Compound & Symmetry & Case & Functional & Remark & Result \\
\hline
low-density amorphous InGaZnO4 (5.24 g/cm³) & - & Ga atom (bonded to 4 O; 2.83 Å from the defect) at interstitial H (charge -1; as H on metal; nearest metals Zn at 1.8 Å, In at 1.9 Å, In at 2.8 Å, Ga at 2.8 Å and In at 3.1 Å) & r²SCAN & such values missed their lab check; a learned potential made the glass; usually not the lowest form at this charge & quadrupole coupling C_Q of ⁷¹Ga 16.1 MHz; field-gradient asymmetry η 0.75 \\
BN & F-43m & O on N's site, charge 0, spin 1/2, about Td symmetry, nucleus: B with 4 N at 1.56 to 1.58 Å, 2.49 Å from the atom with the most spin, mean of 12 alike & PBEsol on HSE06 geometries & this charge is never the stable one; may not be the lowest state of this charge; not fully relaxed; the cell is far too small for this state & isotropic ¹¹B hyperfine coupling a 0.39 MHz; axial ¹¹B hyperfine coupling b (A∥ = a + 2b) 0.33 MHz; quadrupole coupling eQVzz/h of ¹¹B 0.27 MHz; net spin on the atom (in its Voronoi cell) 0.007 electrons \\